Simulation summary

Boltzmann equation in PET-OMat, on a structure that the potential relaxed and DFT didn't run on trigonal CaYbBe4As4 (space group P-3m1), temperature: 300, grain: 50 finished: mean lattice thermal conductivity in grains of 50 nm at 300 K by the Boltzmann equation in a learned potential = 5.08 W/(m K)
Boltzmann equation in PET-MAD, on a structure that the potential relaxed and DFT didn't run on SrBeAsH (space group P3m1), temperature: 300, grain: 50 finished: mean lattice thermal conductivity in grains of 50 nm at 300 K by the Boltzmann equation in a learned potential = 8.44 W/(m K)
Boltzmann equation in PET-OMat, on a structure that the potential relaxed and DFT didn't run on BaVB2O6 (space group R-3), temperature: 300, grain: 50 finished: mean lattice thermal conductivity in grains of 50 nm at 300 K by the Boltzmann equation in a learned potential = 2.10 W/(m K)
Boltzmann equation in PET-MAD, on a structure that the potential relaxed and DFT didn't run on cubic Cu6ThO8 (space group Fm-3m), temperature: 300, grain: 50 finished: mean lattice thermal conductivity in grains of 50 nm at 300 K by the Boltzmann equation in a learned potential = 4.61 W/(m K)
Boltzmann equation in PET-MAD, on a structure that the potential relaxed and DFT didn't run on LiSrAs (space group P-6m2), temperature: 300, grain: 50 finished: mean lattice thermal conductivity in grains of 50 nm at 300 K by the Boltzmann equation in a learned potential = 3.05 W/(m K)
Boltzmann equation in PET-MAD, on a structure that the potential relaxed and DFT didn't run on tetragonal ScNbIr2Bi2 (space group P-4m2), temperature: 300, grain: 50 finished: mean lattice thermal conductivity in grains of 50 nm at 300 K by the Boltzmann equation in a learned potential = 3.04 W/(m K)